DFT results

At the SevenNet-l3i5 (machine-learned potential) level, neutral tantalum on the niobium site (site 1 of 3) in Nb₅TaN₆ (Pmm2, orthorhombic) (24-atom supercell, elemental reference states) shows a formation enthalpy of -0.20 eV. At the rev-vdW-DF2 level, a neutral sulfur vacancy defect (site 1 of 4) in K₂Sb₄S₇ (C2/c, monoclinic) (26-atom supercell, elemental reference states) shows a formation enthalpy of 1.57 eV. At the PBE+D3 level, a neutral N vacancy (site 1 of 4) in Mg2SnSiN4 (Pc) (32-atom cell, from the pure elements) (remark: doubtful: it includes the strain energy of another functional's geometry) shows a formation enthalpy of 5.04 eV. At the PET-MAD-S 1.6+D3(BJ) (machine-learned potential) level, a neutral Se vacancy in Sb2SSeI2 (P21/m) (24-atom cell, from the pure elements) shows a formation enthalpy of 1.51 eV. According to DFT-PBEsol, a neutral nitrogen vacancy defect (site 3 of 4) in Mo₇TiN₈ (P3m1, trigonal) (32-atom supercell, elemental reference states) has a formation enthalpy of 2.00 eV. At the DFT-PBEsol level, a neutral native germanium interstitial in Ge₃SiO₈ (C2, monoclinic) (24-atom supercell, elemental reference states) (remark: doubtful: it includes the strain energy of another functional's geometry) shows a formation enthalpy of 1.67 eV. According to DFT-PBEsol, a neutral titanium vacancy defect (site 2 of 3) in Ti₄Ge₃Si₅ (C2, monoclinic) (36-atom supercell, elemental reference states) has a formation enthalpy of 3.72 eV. At the DFT (LDA) level, neutral hydrogen at an interstitial site in Al₂GaN₃ (Cm, monoclinic) (24-atom supercell, elemental reference states) (remark: doubtful: it includes the strain energy of another functional's geometry) shows a formation enthalpy of 2.89 eV. At the DFT-r2SCAN level, a neutral Ge vacancy (next to 1 Ge and 3 Sn) in SnGeSi (P3m1) (24-atom cell, from the pure elements) shows a formation enthalpy of 1.83 eV. According to DFT-PBEsol, a neutral In-on-Al antisite in InAlPSb (P3m1) (36-atom cell, from the pure elements) (remark: doubtful) has a formation enthalpy of 0.43 eV. According to LAK, a neutral niobium vacancy defect in NbHfCN (R3m, rhombohedral) (28-atom supercell, elemental reference states) (remark: doubtful: it includes the strain energy of another functional's geometry) has a formation enthalpy of 2.57 eV. At the DFT-PBEsol level, a neutral Si-on-Ge antisite in zinc-blende SiGe (F-43m) (54-atom cell, Ge-rich) shows a formation enthalpy of -0.13 eV. According to SevenNet-l3i5 (machine-learned potential), a neutral titanium vacancy defect in CoTiSi (P31m, trigonal) (27-atom supercell, elemental reference states) has a formation enthalpy of 2.87 eV. At the r2SCAN+rVV10 level, a neutral yttrium vacancy defect (4-fold site) in LuY₂LaO₆ (Pm, monoclinic) (30-atom supercell, elemental reference states) (remark: doubtful: it includes the strain energy of another functional's geometry) shows a formation enthalpy of 13.03 eV. At the rev-vdW-DF2 level, a neutral molybdenum vacancy defect in MoWSe₄ (P3̄m1, trigonal) (36-atom supercell, elemental reference states) shows a formation enthalpy of 5.22 eV. According to PW91, a neutral In vacancy in InBTeF4 (F-43m) (28-atom cell, from the pure elements) (remark: doubtful: it includes the strain energy of another functional's geometry) has a formation enthalpy of 2.59 eV.